Calculated properties

We ran PBEsol on a P interstitial defect in 4H-silicon carbide (#186) (4H polytype, charge +1) (remark: from a small supercell, whose images affect the defect strongly) and found that its P–Si distance to the 2nd nearest Si atom is 2.37 Å, its bond-stretching force constant between phosphorus and its 2nd closest silicon atom is 6.2 eV/Å², its P–Si distance (3rd nearest Si atom) is 2.41 Å and its P–Si stretching force constant for the 3rd nearest Si atom is 5.4 eV/Å².